First-principles data

## AuCuGe2 (P-3m1), +1% biaxial strain in the (10-10) plane
PBE results
volume: 18.1 Å³/atom